Simulation summary

4-atom magnesium cluster on the (0001) surface of ruthenium, lowest total energy among the structures sampled, no cluster-surface reaction by RPBE (remark: the same calculation in r2SCAN+rVV10 missed its lab check; the program warned about an electronic state) -> energy to detach one atom as an isolated adatom -0.11 eV
a 6-atom Pd cluster on Ti(0001), lowest form found, unreacted with the surface by r2SCAN+rVV10 (remark: this method missed its lab check; a larger cell may hold a lower, longer shape; the slab's magnetism may be an artefact) -> energy to detach one atom as an isolated adatom 0.42 eV, energy to split into adsorbed clusters of 4 and 2 atoms 0.54 eV
iron cluster (n = 4) on a bare RuO₂(110) substrate, lowest total energy among the structures sampled, no cluster-surface reaction by r2SCAN+rVV10 (remark: this method missed its lab check; rests on an intact structure that is metastable against reacting with the surface; the slab's magnetism may be an artefact) -> energy to detach one atom as an isolated adatom 0.29 eV
bismuth cluster (n = 5) on a bare ZrN(100) substrate, lowest total energy among the structures sampled, no cluster-surface reaction by RPBE (remark: the same calculation in r2SCAN+rVV10 missed its lab check; the program warned about an electronic state; the flat form isn't level) -> energy to detach one atom as an isolated adatom -0.23 eV
indium cluster (n = 6) on a bare GaAs(110) substrate, lowest total energy among the structures sampled, no cluster-surface reaction by rev-vdW-DF2 (remark: the same calculation in r2SCAN+rVV10 missed its lab check; a larger cell may hold a lower, longer shape; a cluster changed between flat and heaped in this method; the flat form isn't level) -> energy to detach one atom as an isolated adatom 0.60 eV
a 4-atom Pd cluster on monolayer 1T-PtSe2, lowest form found, unreacted with the surface by r2SCAN+rVV10 (remark: this method missed its lab check; rests on an intact structure that is metastable against reacting with the surface) -> energy to detach one atom as an isolated adatom 0.51 eV, energy to split into adsorbed clusters of 2 and 2 atoms 0.81 eV